DFT results

| compound | space group | method | remark | result |
|---|---|---|---|---|
| CoSnTeO₆ | P-31c | HSE06 | - | electronic permittivity 3.86; refractive index 1.96; birefringence 0.150; reflectance below the gap 0.106; electronic polarisability 12.2 Å³ per formula unit |
| ZrNb(PO₄)₃ | R3c | r2SCAN | - | electronic permittivity 3.13; ionic permittivity 7.43; refractive index 1.77; birefringence 0.036; reflectance below the gap 0.077; electronic polarisability 25.0 Å³ per formula unit |
| EuMg₂Sb₂ | P-3m1 | PBEsol+U | - | electronic permittivity 11.3; ionic permittivity 6.05; refractive index 3.37; birefringence 0.018; reflectance below the gap 0.294; electronic polarisability 26.8 Å³ per formula unit |
| NaO₃ | Imm2 | HSE06 | - | electronic permittivity 2.32; refractive index 1.52; birefringence 0.416; reflectance below the gap 0.043; electronic polarisability 3.77 Å³ per formula unit |
| Se₃S₂ | Cc | HSE06 | - | electronic permittivity 4.84; refractive index 2.20; birefringence 0.491; reflectance below the gap 0.141; electronic polarisability 21.8 Å³ per formula unit |
| Ba3V2O3S4 | P63 | r2SCAN and PBEsol+U | - | electronic permittivity 5.45; ionic permittivity 8.09; refractive index 2.33; birefringence 0.406; reflectance below the gap 0.160; electronic polarisability 38.3 Å³ per formula unit |
| ZnGaAlSe₄ | I-4 | HSE06 | - | electronic permittivity 6.01; refractive index 2.45; birefringence 0.006; reflectance below the gap 0.177; electronic polarisability 25.3 Å³ per formula unit |
| C₁₄H₂₄Cl₁₂MnN₈Nb₆ | Fm-3m | HSE06 | - | electronic permittivity 3.34; refractive index 1.83; birefringence 0.000; reflectance below the gap 0.086; electronic polarisability 94.9 Å³ per formula unit |
| LiBa₂ReN₄ | P2₁/m | HSE06 | - | electronic permittivity 4.74; refractive index 2.18; birefringence 0.025; reflectance below the gap 0.137; electronic polarisability 18.3 Å³ per formula unit |
| YTiSi₂O₇ | C2 | HSE06 | - | electronic permittivity 3.21; refractive index 1.79; birefringence 0.053; reflectance below the gap 0.080; electronic polarisability 13.2 Å³ per formula unit |
| Ca₃Mn₂Si₄O₁₄ | C2/c | r2SCAN+U and HSE06 | - | electronic permittivity 3.15; ionic permittivity 7.93; refractive index 1.77; birefringence 0.085; reflectance below the gap 0.078; electronic polarisability 27.1 Å³ per formula unit |
| La2Hf2O5Se2 | I4/mmm | r2SCAN | - | electronic permittivity 5.22; ionic permittivity 10.3; refractive index 2.28; birefringence 0.117; reflectance below the gap 0.153; electronic polarisability 28.5 Å³ per formula unit |
| BiSb₃Te₃S₃ | Cm | r2SCAN and r2SCAN+rVV10 | has imaginary modes | electronic permittivity 18.4; refractive index 4.29; birefringence 1.137; reflectance below the gap 0.387; electronic polarisability 60.6 Å³ per formula unit; highest polar longitudinal frequency 266 cm-1 |
| Cs₂RhOCl₅ | Cmcm | HSE06 | - | electronic permittivity 3.30; refractive index 1.82; birefringence 0.064; reflectance below the gap 0.084; electronic polarisability 25.4 Å³ per formula unit |
| BaDy₂PdO₅ | P4/mbm | r2SCAN | - | electronic permittivity 5.10; ionic permittivity 17.6; refractive index 2.26; birefringence 0.133; reflectance below the gap 0.149; electronic polarisability 17.1 Å³ per formula unit |
| Cs3PO4 | Pnma | HSE06 | - | electronic permittivity 2.61; refractive index 1.62; birefringence 0.009; reflectance below the gap 0.056; electronic polarisability 14.8 Å³ per formula unit |
| Bi₂ZnPdO₆ | R3 | HSE06 | - | electronic permittivity 7.07; refractive index 2.66; birefringence 0.092; reflectance below the gap 0.206; electronic polarisability 20.2 Å³ per formula unit |
| NdBi₂O₄Br | P4/mmm | HSE06 | - | electronic permittivity 5.19; refractive index 2.28; birefringence 0.182; reflectance below the gap 0.152; electronic polarisability 20.2 Å³ per formula unit |
| Cs₃Mo₂I₉ | P6₃/mmc | r2SCAN+U+rVV10 and HSE06 | - | electronic permittivity 4.06; ionic permittivity 2.53; refractive index 2.01; birefringence 0.062; reflectance below the gap 0.113; electronic polarisability 70.1 Å³ per formula unit |
| LaIn(AsO4)2 | I-4 | r2SCAN | - | electronic permittivity 4.02; ionic permittivity 13.5; refractive index 2.01; birefringence 0.038; reflectance below the gap 0.112; electronic polarisability 17.4 Å³ per formula unit |
| Ga₄SiO₈ | C2/m | r2SCAN | - | electronic permittivity 3.47; ionic permittivity 7.12; refractive index 1.86; birefringence 0.069; reflectance below the gap 0.091; electronic polarisability 14.6 Å³ per formula unit |
| Rb2TeSe2 | Cmc21 | r2SCAN and r2SCAN+rVV10 | - | electronic permittivity 6.40; ionic permittivity 3.61; refractive index 2.53; birefringence 0.985; reflectance below the gap 0.188; electronic polarisability 26.5 Å³ per formula unit |
| CaPtTeO₆ | P312 | HSE06 | - | electronic permittivity 3.97; refractive index 1.99; birefringence 0.374; reflectance below the gap 0.110; electronic polarisability 14.0 Å³ per formula unit |
| Cu₃VTe₂Se₂ | Cmm2 | HSE06 | - | electronic permittivity 7.79; refractive index 2.79; birefringence 0.164; reflectance below the gap 0.223; electronic polarisability 31.4 Å³ per formula unit |